| crystal | case | theory | guest diffusion barrier [RT] | decimal logarithm of the adsorption Henry coefficient in mmol·g⁻¹·bar⁻¹ |
|---|---|---|---|---|
| FER-type SiO2 at 220 K and 3 bar | Kr alone | VASP (PBE-TS) | 4.77 | 3.49 |